formula, symmetry, theory, magnetic moment [μB/atom]
Ba2Ag3US6, C2/m, r²SCAN+rVV10, 0.0
MgCo6As4, P-6m2, r2SCAN meta-GGA, 0.0